DFT results

r2SCAN predicts that zinc at the Σ5 (001) twist grain boundary in face-centered cubic copper (one solute atom per 0.64 nm²) (remark: not checked against measurements) has a segregation energy to the free surface, referenced to a substitutional solute in bulk Cu, most favourable site on either fracture surface (negative favours segregation) of -0.27 eV.